DFT results

## amorphous InGaZnO4 quenched at 270 K/ps, O atom (bonded to 2 In, 1 Ga and 1 Zn at 1.93 to 2.28 Å), sample 8, generated by quenching, no defect introduced
LAK on r²SCAN geometries results
remark: such values missed their lab check; a learned potential made the glass
nuclear quadrupole coupling constant C_Q of ¹⁷O: 4.79 MHz